Within RPBE//rev-vdW-DF2, Zn(C₂H₅)₂(a) → Zn(C₂H₅)(a) + C₂H₅(a) on the ruthenium (0001) surface (remark: it probably has a faster way to split; no saddle was found on the path; a reactant or product has no intact minimum) is found to have a highest energy on the proposed pathway, relative to the vapor-phase reactant of 0.18 eV.

the reaction CO₂* → CO* + O* on Mo(110) precovered with 7.1 CO per nm² (1.12 nm² surface supercell) was studied in r2SCAN+rVV10//rev-vdW-DF2 (remark: the same calculation in rev-vdW-DF2 missed its lab check on clean surfaces' barriers; any barrier to entering the layer is left out; no saddle, as the path falls straight to the products), where its highest energy on the proposed pathway, relative to the vapor-phase reactant equals -1.08 eV.